{"compound": "Ba2AgO3 (barium silver oxide)", "space_group": "Immm", "system": "C substitutional on O (next to 2 Ag), site fraction 1/15", "method": "HSE06", "remark": "doubtful: the cell isn't fully relaxed", "energy of substitution [eV]": 7.00}
{"compound": "Ru3Sn7 intermetallic", "space_group": "Im-3m", "system": "Ag substitutional on Sn (7-fold site), site fraction 1/28", "method": "r2SCAN+D3(BJ)-ATM", "remark": "doubtful", "energy of substitution [eV]": 1.81}
{"compound": "CaRuO4 (calcium ruthenium oxide)", "space_group": "I4_1/amd", "system": "Mg substitutional on Ca, site fraction 1/6", "method": "PBEsol", "energy of substitution [eV]": 2.17}
{"compound": "LiNbO3-type ZnSnO3", "space_group": "R3c", "system": "Ag substituting for Sn, 1 in 8", "method": "PBEsol", "energy of substitution [eV]": 6.49}
{"compound": "MgCuO2 (magnesium copper oxide)", "space_group": "Cmme", "system": "Li substitutional on Cu, site fraction 1/8", "method": "PBEsol", "energy of substitution [eV]": -2.50}
{"compound": "YWC2 (yttrium tungsten carbide)", "space_group": "Pnma", "system": "B substitutional on C (next to 2 W), site fraction 1/16", "method": "HSE06", "energy of substitution [eV]": 0.51}
{"compound": "Ti4GaC2S", "space_group": "P-6m2", "system": "Ge substitutional on Ga, site fraction 1/4", "method": "rev-vdW-DF2", "remark": "doubtful: it includes the strain energy of another functional's geometry", "energy of substitution [eV]": -0.45}
{"compound": "SrRh2B2N", "space_group": "I4/mmm", "system": "Ca substitutional on Sr, site fraction 1/5", "method": "PET-MAD-S 1.6 (machine-learned potential)", "energy of substitution [eV]": -0.18}
{"compound": "YAu2Ga2 intermetallic", "space_group": "I4/mmm", "system": "Zn substitutional on Ga, site fraction 1/10", "method": "PBEsol", "energy of substitution [eV]": 0.19}
{"compound": "NaMgSb (sodium magnesium antimonide)", "space_group": "P4/nmm", "system": "Te substitutional on Sb, site fraction 1/16", "method": "HSE06", "energy of substitution [eV]": 0.06}
{"compound": "Ca3SiO", "space_group": "Imma", "system": "Pd substituting for Ca (10-fold site), 1 in 18", "method": "HSE06", "remark": "doubtful: it includes the strain energy of another functional's geometry", "energy of substitution [eV]": 1.81}
{"compound": "PdNiSb (palladium nickel antimonide)", "space_group": "F-43m", "system": "Pb substitutional on Sb, site fraction 1/8", "method": "BEEF-vdW", "energy of substitution [eV]": 0.79}
{"compound": "Rb2PbZnF6 (rubidium lead zinc fluoride)", "space_group": "Fm-3m", "system": "Br substitutional on F, site fraction 1/24", "method": "PBEsol", "energy of substitution [eV]": 2.68}
{"compound": "ScGa2AlN4 (scandium gallium aluminum nitride)", "space_group": "Cmmm", "system": "Ge substitutional on Ga, site fraction 1/8", "method": "r2SCAN+rVV10", "energy of substitution [eV]": 1.73}
{"compound": "MgLa2CoC (magnesium lanthanum cobalt carbide)", "space_group": "P4/mmm", "system": "Si substitutional on C, site fraction 1/6", "method": "PET-OMAD-S (machine-learned potential)", "energy of substitution [eV]": 0.07}
{"compound": "Ti2W7 intermetallic", "space_group": "P-3m1", "system": "vanadium substitutional on W (next to 4 Ti and 10 W), site fraction 1/28", "method": "LDA", "remark": "doubtful: it includes the strain energy of another functional's geometry", "energy of substitution [eV]": 0.27}
{"compound": "hexagonal titanium diboride", "system": "Ga substitutional on Ti, site fraction 1/8", "method": "PBEsol", "energy of substitution [eV]": 5.63}
{"compound": "Hf10VSnSb4", "space_group": "C2", "system": "W substituting for Hf (6-fold site), 1 in 20", "method": "PBEsol", "energy of substitution [eV]": 1.09}
{"compound": "LaRh2GaGe", "space_group": "I4mm", "system": "Zn substituting for Ga, 1 in 5", "method": "SOGGA", "remark": "doubtful: it includes the strain energy of another functional's geometry", "energy of substitution [eV]": 0.90}
{"compound": "platinum sesquisulfide", "space_group": "C2/m", "system": "Se substitutional on S (site 3 of 3), site fraction 1/18", "method": "HSE06+D3(BJ)", "energy of substitution [eV]": 0.13}
{"compound": "Hf2TiS2Se4", "space_group": "P-3m1", "system": "vanadium substitutional on Hf, site fraction 1/8", "method": "rVV10", "energy of substitution [eV]": 2.10}
{"compound": "Hf6InN", "space_group": "R-3", "system": "P substituting for N, 1 in 4", "method": "HSE06", "energy of substitution [eV]": 2.11}
{"compound": "D022 tantalum trialuminide", "system": "In substitutional on Al (site 2 of 2), site fraction 1/27", "method": "r²SCAN", "energy of substitution [eV]": 1.09}
{"compound": "Si5C", "space_group": "P2/m", "system": "As substituting for C, 1 in 4", "method": "MACE-MPA-0 (machine-learned potential)", "energy of substitution [eV]": -1.07}